Computed values

Crystal & System & Theory & Remark & Result \\
\hline
α-cristobalite SiO2(101) with 4.9 Si-H per nm² & recoil ejection of O from the surface, kick along the outward normal to the O atom, which has 2 O-Si bonds to the surface and lies 1.34 Å below the highest atom, 1.63 nm² cell at 0 K & HSE06 on r2SCAN geometries & not checked against measurements & neutral O removal energy at frozen geometry 9.29 eV \\
initially clean Si(100)-p(2×2) (asymmetric dimers) with 10.2 Cl/nm² added & recoil ejection of SiCl3 from the surface, kick along the outward normal to the group SiCl3 as a whole, which has 1 Si-Si bond to the surface and whose Si lies 1.03 Å below the highest atom, 1.18 nm² cell at 0 K & RPBE on r2SCAN geometries & the same calculation in r2SCAN missed its lab check on differences between elements' cohesive energies & unrelaxed binding energy of SiCl₃ (cost of removal as a neutral unit, all atoms fixed) 1.94 eV \\
monolayer of MoS2, then modified (added O: 0.7 per nm²) & recoil ejection of O from the surface, kick along the outward normal to the O atom, which has 1 O-S bond to the surface and is outermost, 1.40 nm² cell at 0 K & HSE06 on r2SCAN geometries & not checked against measurements & neutral O removal energy at frozen geometry 3.13 eV \\
amorphous HfO2 with 6.7 OH per nm², then modified (OH replaced by F: 0.8 per nm²) & recoil ejection of F from the surface, kick along the outward normal to the F atom, which has 1 F-Hf bond to the surface and is outermost, 1.19 nm² cell at 0 K & r2SCAN & not checked against measurements; a learned potential made the glass & neutral F removal energy at frozen geometry 7.41 eV \\
β-Si3N4(0001) with 6.0 Cl and 6.0 NH per nm² & recoil ejection of Cl from the surface, kick along the outward normal to the Cl atom, which has 1 Cl-Si bond to the surface and is outermost, 1.50 nm² cell at 0 K & r2SCAN & not checked against measurements & neutral Cl removal energy at frozen geometry 4.84 eV \\
bare Ge(111), with adatoms and rest atoms (2×2) & recoil ejection of Ge from the surface, kick along the outward normal to the Ge atom, which has 3 Ge-Ge bonds to the surface and lies 0.73 Å below the highest atom, 1.66 nm² cell at 0 K & r2SCAN+rVV10 on r2SCAN geometries & the same calculation in r2SCAN missed its lab check on differences between elements' cohesive energies & neutral Ge removal energy at frozen geometry 5.51 eV \\
(100) face of Si₀.₅Ge₀.₅ with a dimer reconstruction of 2×1 periodicity and one chemisorbed chlorine per dimer atom & recoil ejection of Cl from the surface, kick 50° from the outward normal at a random open azimuth to the Cl atom, which has 1 Cl-Ge bond to the surface and is outermost, 1.22 nm² cell at 0 K & r2SCAN & not checked against measurements & neutral Cl removal energy at frozen geometry 3.55 eV \\
fluorinated α-Al2O3(0001), with 15.3 bridging F per nm² & recoil ejection of O from the surface, kick along the outward normal to the O atom, which has 4 O-Al bonds to the surface and lies 2.07 Å below the highest atom, 1.37 nm² cell at 0 K & RPBE on r2SCAN geometries & not checked against measurements & neutral O removal energy at frozen geometry 9.33 eV \\
initially clean Cu(111) with 4.6 H atoms added per nm² & recoil ejection of H from the surface, kick along the outward normal to the H atom, which has 3 H-Cu bonds to the surface and is outermost, 0.66 nm² cell at 0 K & r2SCAN+rVV10 on r2SCAN geometries & the same calculation in r2SCAN missed its lab check on differences between elements' cohesive energies & neutral H removal energy at frozen geometry 2.74 eV \\
initially bare Ru(0001), then modified (added Cl: 5.3 per nm²) & recoil ejection of Cl from the surface, kick along the outward normal to the Cl atom, which has 3 Cl-Ru bonds to the surface and is outermost, 0.76 nm² cell at 0 K & r2SCAN & this method missed its lab check on differences between elements' cohesive energies & neutral Cl removal energy at frozen geometry 3.91 eV \\
initially bare TiN(100), then modified (N replaced by O: 1.4 per nm²) & recoil ejection of TiO from the surface, kick along the outward normal to the group TiO as a whole with ligands that it shared with its neighbours, which has 4 Ti-N and 4 O-Ti bonds to the surface and whose Ti lies 0.20 Å below the highest atom, 0.71 nm² cell at 0 K & r2SCAN & not checked against measurements & unrelaxed binding energy of TiO (cost of removal as a neutral unit, all atoms fixed) 12.49 eV \\